Simulation summary

When Ga3AsSb2 in I-4m2, tetragonal (+2.4% [001] uniaxial strain) is calculated with r2SCAN, the lowest optical phonon at the zone centre (negative if imaginary) is 51.43 cm⁻¹.
We ran SevenNet-0 (machine-learned potential) on YTaO4 in P-4m2 and found that its lowest optical phonon at the zone centre (negative if imaginary) is -133.7 cm⁻¹.
When CaF2-type nickel disilicide ((111)-plane biaxial strain: -1%) is calculated with GFN1-xTB (tight binding), the lowest optical phonon at the zone centre (negative if imaginary) is 170.1 cm⁻¹.
When B4 magnesium selenide is calculated with MACE-MPA-0 (machine-learned potential), the lowest optical phonon at the zone centre (negative if imaginary) is 59.31 cm⁻¹.
When ordered In0.5Sc0.5N in P-4m2, tetragonal is calculated with PET-OMAD-S (machine-learned potential), the lowest optical phonon at the zone centre (negative if imaginary) is 155.0 cm⁻¹.
When Ru3NiSi4 in Pm, monoclinic is calculated with SevenNet-0 (machine-learned potential), the lowest optical phonon at the zone centre (negative if imaginary) is 98.53 cm⁻¹.
We ran rev-vdW-DF2 on cubic Laves phase CaPt2 and found that its lowest optical phonon at the zone centre (negative if imaginary) is 70.57 cm⁻¹.
When Ge3Si in P-4m2 is calculated with PET-OMat-S (machine-learned potential), the lowest optical phonon at the zone centre (negative if imaginary) is 88.45 cm⁻¹.
We ran PET-OMAD-S (machine-learned potential) on LiMoS2 in R-3m, rhombohedral and found that its lowest optical phonon at the zone centre (negative if imaginary) is 214.6 cm⁻¹.
When Al2TaVO8 in Cm, monoclinic is calculated with PET-OMat-S (machine-learned potential), the lowest optical phonon at the zone centre (negative if imaginary) is 76.85 cm⁻¹.
When Pb4TeSe3 in Pm-3m (-3.6% uniaxial strain along [111]) is calculated with PBE, the lowest optical phonon at the zone centre (negative if imaginary) is -31.28 cm⁻¹.
We ran PBE+D3(BJ) on chalcopyrite cadmium silicon arsenide in I-42d, tetragonal (+4.5% (001) biaxial strain, out-of-plane dimension fixed) and found that its lowest optical phonon at the zone centre (negative if imaginary) is 47.02 cm⁻¹.
When VNbO4 in P-4m2, tetragonal is calculated with PBEsol, the lowest optical phonon at the zone centre (negative if imaginary) is -153.4 cm⁻¹.
When Nb2CN in Pmm2, orthorhombic ((100)-plane biaxial strain: -2%) is calculated with SevenNet-l3i5 (machine-learned potential), the lowest optical phonon at the zone centre (negative if imaginary) is 147.9 cm⁻¹.
We ran PET-OMAD-S (machine-learned potential) on ZrTa2Nb2N5 in I4/mmm and found that its lowest optical phonon at the zone centre (negative if imaginary) is 70.46 cm⁻¹.
We ran PET-OMat-S (machine-learned potential) on AgCu2Bi in F-43m, cubic (keeping the AgCu2Sn lattice) and found that its lowest optical phonon at the zone centre (negative if imaginary) is 95.04 cm⁻¹.
When L12 MgAg3 in Pm-3m (+1.5% biaxial strain in the (001) plane, other dimensions held) is calculated with PBEsol, the lowest optical phonon at the zone centre (negative if imaginary) is 98.92 cm⁻¹.
We ran PET-OMAD-S (machine-learned potential) on In3AlAs3Sb in Pmm2 and found that its lowest optical phonon at the zone centre (negative if imaginary) is 49.23 cm⁻¹.
When NiAs-type AuSn (-2% [11-20] uniaxial strain) is calculated with r2SCAN, the lowest optical phonon at the zone centre (negative if imaginary) is 48.97 cm⁻¹.
We ran MACE-MPA-0 (machine-learned potential) on tetragonal tungsten trioxide in P4/nmm, tetragonal (-4.5% (110) biaxial strain, out-of-plane dimension fixed) (remark: doubtful) and found that its lowest optical phonon at the zone centre (negative if imaginary) is -192.7 cm⁻¹.
We ran PBE on HfN (hafnium nitride) in P6_3/mmc, hexagonal and found that its lowest optical phonon at the zone centre (negative if imaginary) is 124.9 cm⁻¹.
We ran SevenNet-l3i5 (machine-learned potential) on FeNi3Si4 in R3, rhombohedral and found that its lowest optical phonon at the zone centre (negative if imaginary) is 124.3 cm⁻¹.
When Si2GeSn in P-4m2 (+2% biaxial strain in the (001) plane, other dimensions held) is calculated with PBEsol, the lowest optical phonon at the zone centre (negative if imaginary) is 75.82 cm⁻¹.
We ran PBE+D3+SOC on tellurium-I ((0001)-plane biaxial strain: +2%) and found that its lowest optical phonon at the zone centre (negative if imaginary) is 73.31 cm⁻¹.